Calculations on an O atom (bonded to 3 In and 1 Ga; 2.55 Å from the defect) at an O vacancy holding two H (charge +2; as one H on metal and a hydroxyl; the missing O was bonded to 2 In, 1 Ga and 1 Zn; nearest metals Ga at 1.9 Å, Zn at 2.4 Å, In at 2.7 Å, In at 3.0 Å and In at 3.7 Å) in amorphous oxide with a metal composition of In:Ga:Zn = 3:2:1 with r2SCAN meta-GGA (remark: not checked against measurements; a learned potential made the glass; without the cell's charged background, about 0.2 eV higher per unit of positive charge; with the core hole its sign may differ) yield an initial-state O 1s binding-energy shift (relative to its element's mean in the defect-free film) of 0.34 eV and an initial-state O 1s binding-energy shift (relative to the same atom without the defect) of 0.17 eV.
With r2SCAN meta-GGA, we obtain for an O atom (bonded to 1 In and 2 Ga; 3.58 Å from the defect) at an O vacancy (charge 0; the missing O was bonded to 2 Ga and 1 Zn; nearest metals Ga at 1.7 Å, Ga at 1.8 Å, Zn at 1.9 Å, Zn at 2.9 Å and Zn at 3.6 Å) in low-density non-crystalline InGaZnO4 (mass density 5.24 g/cm³) (remark: not checked against measurements; a learned potential made the glass; with the core hole its sign may differ) an initial-state O 1s binding-energy shift (relative to its element's mean in the defect-free film) of 0.43 eV and an initial-state O 1s binding-energy shift (relative to the same atom without the defect) of -0.05 eV.
With r2SCAN meta-GGA, we obtain for an O atom (bonded to 2 In and 2 Zn; 3.03 Å from the defect) at an O vacancy (charge 0; the missing O was bonded to 2 In and 1 Ga; nearest metals Ga at 1.6 Å, In at 1.9 Å, In at 2.6 Å, Zn at 2.7 Å and Zn at 2.9 Å) in amorphous oxide with a metal composition of In:Ga:Zn = 2:1:1 (remark: not checked against measurements; a learned potential made the glass; with the core hole its sign may differ) an initial-state O 1s binding-energy shift (relative to its element's mean in the defect-free film) of 0.17 eV and an initial-state O 1s binding-energy shift (relative to the same atom without the defect) of -0.05 eV.
With r2SCAN meta-GGA, we obtain for an O atom (neighbours Zn at 2.04 Å (which has 4 O), Zn at 2.04 Å (5 O), In at 2.14 Å (6 O), In at 2.16 Å (6 O)) in non-crystalline In-Zn oxide of metal composition In:Zn = 1:3 (pristine structure from quench run 3) (remark: not checked against measurements; a learned potential made the glass) an initial-state O 1s binding-energy shift (relative to its element's mean in the defect-free film) of -0.12 eV.
Calculations on interstitial H (charge -1; with two electrons trapped on metals) in amorphous oxide with a metal composition of In:Ga:Zn = 1:3:2 with r2SCAN meta-GGA (remark: not checked against measurements; a learned potential made the glass; without the cell's charged background, about 0.2 eV higher per unit of positive charge; with the core hole its sign may differ; some sites may ionize in a larger cell; some sites include a lasting rearrangement of the glass; most sites are probably less stable than at charge +1) yield an initial-state O 1s binding-energy shift (averaged over the O other than a hydroxyl's within 4 Å of the defect, relative to the same atoms without it, mean over 21 sites) of -0.06 eV, an initial-state O 1s binding-energy shift (averaged over the O other than a hydroxyl's within 4 Å of the defect, relative to the same atoms without it, lowest of 21 sites) of -0.24 eV and an initial-state O 1s binding-energy shift (averaged over the O other than a hydroxyl's within 4 Å of the defect, relative to the same atoms without it, highest of 21 sites) of 0.16 eV.
With r2SCAN meta-GGA, we obtain for an O atom (bonded to 1 In, 1 Ga and 2 Zn; 2.95 Å from the defect) at interstitial H (charge -1; as H on metal; nearest metals Ga at 1.6 Å, Zn at 2.0 Å, Zn at 2.1 Å, Zn at 3.2 Å and Zn at 3.3 Å) in amorphous In-Ga-Zn oxide (In:Ga:Zn = 1:3:6) (remark: not checked against measurements; a learned potential made the glass; usually not the lowest form at this charge; without the cell's charged background, about 0.2 eV higher per unit of positive charge; with the core hole its sign may differ) an initial-state O 1s binding-energy shift (relative to its element's mean in the defect-free film) of 0.22 eV and an initial-state O 1s binding-energy shift (relative to the same atom without the defect) of 0.02 eV.
With r2SCAN meta-GGA, we obtain for an O atom (bonded to 2 In and 2 Zn; 3.15 Å from the defect) at an O vacancy (charge 0; the missing O was bonded to 3 In; nearest metals In at 2.0 Å, Zn at 2.2 Å, In at 2.4 Å, In at 2.5 Å and In at 2.9 Å) in amorphous In-Ga-Zn oxide (In:Ga:Zn = 5:1:3) (remark: not checked against measurements; a learned potential made the glass; the structure isn't a minimum in HSE06; it may ionize in a larger cell; with the core hole its sign may differ) an initial-state O 1s binding-energy shift (relative to its element's mean in the defect-free film) of 0.04 eV and an initial-state O 1s binding-energy shift (relative to the same atom without the defect) of 0.01 eV.
Calculations on an O atom (bonded to 1 In and 2 Ga; 3.42 Å from the defect) at an O vacancy (charge 0; the missing O was bonded to 2 In and 1 Ga; nearest metals In at 1.8 Å, In at 2.3 Å, Ga at 3.0 Å, Ga at 3.1 Å and Ga at 3.3 Å) in non-crystalline In-Ga oxide of metal composition In:Ga = 1:1 with r2SCAN meta-GGA (remark: not checked against measurements; a learned potential made the glass; with the core hole its sign may differ) yield an initial-state O 1s binding-energy shift (relative to its element's mean in the defect-free film) of -0.13 eV and an initial-state O 1s binding-energy shift (relative to the same atom without the defect) of 0.08 eV.
With r2SCAN meta-GGA, we obtain for an O atom (bonded to 2 In, 1 Ga and 1 Zn; 3.24 Å from the defect) at an O vacancy (charge +2; the missing O was bonded to 2 In and 1 Ga; nearest metals In at 2.2 Å, Ga at 2.5 Å, Zn at 3.2 Å, Zn at 3.3 Å and In at 3.3 Å) in amorphous oxide with a metal composition of In:Ga:Zn = 5:1:6 (remark: not checked against measurements; a learned potential made the glass; includes a lasting rearrangement of the glass; without the cell's charged background, about 0.2 eV higher per unit of positive charge; with the core hole its sign may differ) an initial-state O 1s binding-energy shift (relative to its element's mean in the defect-free film) of 0.10 eV and an initial-state O 1s binding-energy shift (relative to the same atom without the defect) of -0.45 eV.
Calculations on an O atom (bonded to 2 In, 1 Ga and 1 Zn; 2.96 Å from the defect) at an O vacancy holding one H (charge -1; as H on metal; the missing O was bonded to 2 In, 1 Ga and 1 Zn; nearest metals Zn at 1.8 Å, In at 1.8 Å, Zn at 2.5 Å, In at 2.7 Å and In at 3.5 Å) in amorphous In-Ga-Zn oxide (In:Ga:Zn = 4:1:1) with r2SCAN meta-GGA (remark: not checked against measurements; a learned potential made the glass; it may ionize in a larger cell; metals trap two of the electrons, and in HSE06 such forms are almost never as stable as charge +1; without the cell's charged background, about 0.2 eV higher per unit of positive charge; with the core hole its sign may differ) yield an initial-state O 1s binding-energy shift (relative to its element's mean in the defect-free film) of -0.22 eV and an initial-state O 1s binding-energy shift (relative to the same atom without the defect) of -0.01 eV.
With r2SCAN meta-GGA, we obtain for an O atom (bonded to 2 In and 2 Zn; 3.42 Å from the defect) at interstitial H (charge -1; as a hydroxyl; nearest metals Zn at 2.3 Å, Zn at 2.4 Å, Zn at 2.5 Å, In at 2.8 Å and Zn at 3.0 Å) in non-crystalline In-Zn oxide of metal composition In:Zn = 1:2 (remark: not checked against measurements; a learned potential made the glass; metals trap two of the electrons, and in HSE06 such forms are almost never as stable as charge +1; without the cell's charged background, about 0.2 eV higher per unit of positive charge; with the core hole its sign may differ) an initial-state O 1s binding-energy shift (relative to its element's mean in the defect-free film) of -0.04 eV and an initial-state O 1s binding-energy shift (relative to the same atom without the defect) of -0.16 eV.
Calculations on an O atom (bonded to 4 Ga; 2.65 Å from the defect) at an O vacancy holding one H (charge -1; as H on metal; the missing O was bonded to 3 Ga; nearest metals Ga at 1.7 Å, Ga at 1.9 Å, Ga at 2.2 Å, Ga at 2.7 Å and Ga at 3.2 Å) in amorphous Ga2O3 with r2SCAN meta-GGA (remark: not checked against measurements; a learned potential made the glass; metals trap two of the electrons, and in HSE06 such forms are almost never as stable as charge +1; without the cell's charged background, about 0.2 eV higher per unit of positive charge; with the core hole its sign may differ) yield an initial-state O 1s binding-energy shift (relative to its element's mean in the defect-free film) of 0.12 eV and an initial-state O 1s binding-energy shift (relative to the same atom without the defect) of 0.08 eV.
Calculations on an O atom (neighbours In at 2.18 Å (which has 5 O), In at 2.20 Å (6 O), In at 2.22 Å (5 O), In at 2.40 Å (6 O); 2.4 Å from the defect) at an O vacancy holding one H (charge +1; as H on metal; the missing O was bonded to 4 In; nearest metals In at 2.0 Å, In at 2.4 Å, In at 2.5 Å, In at 2.6 Å and In at 3.2 Å) in non-crystalline In-Ga oxide of metal composition In:Ga = 3:1 with r2SCAN meta-GGA (remark: not checked against measurements; a learned potential made the glass; without the cell's charged background, about 0.2 eV higher per unit of positive charge; with the core hole its sign may differ) yield an initial-state O 1s binding-energy shift (relative to its element's mean in the defect-free film) of 0.23 eV and an initial-state O 1s binding-energy shift (relative to the same atom without the defect) of 0.24 eV.